Computed values

| crystal | space group | system | method | result |
|---|---|---|---|---|
| TiAl3-type Pd3Ta | - | +2.4% uniaxial strain along [100], other dimensions held | WC | DOS near E_F (about ±0.2 eV) 0.385 states/eV per atom; average Fermi velocity 5.089 10⁵ m/s |
| SrPdIrAl5 | Imm2 | - | DFT (r2SCAN) | DOS near E_F (about ±0.2 eV) 0.380 states/eV per atom; Hill shear modulus 44.45 GPa; Young's modulus (Voigt–Reuss–Hill average) 112.3 GPa; ν_H 0.264; longitudinal sound velocity v_l (polycrystalline) 4.924 km s⁻¹; polycrystalline transverse sound velocity 2.790 km s⁻¹ |